Computed values

Q: What does HSE06 with independent particles give for tetragonal CuGa4As3Se2 [I-4m2] (wavelength: 248)?
A: The absorption coefficient at 248 nm on HSE06's bands is 101.41 per μm and the electronic permittivity by independent particles on HSE06's bands is 8.68.

Task: estimate the HSE06 with independent particles result for orthorhombic palladium dioxide [Pbcn] (wavelength: 248).
Answer: absorption coefficient at 248 nm on HSE06's bands 134.72 per μm and electronic permittivity by independent particles on HSE06's bands 8.74

Q: What does HSE06 with independent particles give for Zn4Al4Sb3AsTe4 [Pm] (wavelength: 248)?
A: The absorption coefficient at 248 nm on HSE06's bands is 150.07 per μm and the electronic permittivity by independent particles on HSE06's bands is 8.07.

Task: estimate the HSE06 with independent particles result for triclinic Fe2CoAs2P4 [P-1] (wavelength: 248).
Answer: absorption coefficient at 248 nm on HSE06's bands 160.00 per μm and electronic permittivity by independent particles on HSE06's bands 15.24

Task: estimate the HSE06 with independent particles result for AgBiS2 [R-3m] (wavelength: 248).
Answer: absorption coefficient at 248 nm on HSE06's bands 149.98 per μm and electronic permittivity by independent particles on HSE06's bands 12.54

Q: What does HSE06 with independent particles give for tetragonal Ga4SiS4 [I-4] (wavelength: 248)?
A: The absorption coefficient at 248 nm on HSE06's bands is 70.90 per μm, the electronic permittivity by independent particles on HSE06's bands is 6.28 and the Abbe number on HSE06's bands is 11.1.

Task: estimate the HSE06 with independent particles result for orthorhombic ZnAlSbTe [Pmn2_1] (wavelength: 248).
Answer: absorption coefficient at 248 nm on HSE06's bands 152.20 per μm and electronic permittivity by independent particles on HSE06's bands 8.20

Task: estimate the HSE06 with independent particles result for tetragonal silver zinc indium telluride AgZn2InTe4 [I-42m] (wavelength: 248).
Answer: absorption coefficient at 248 nm on HSE06's bands 97.34 per μm and electronic permittivity by independent particles on HSE06's bands 7.56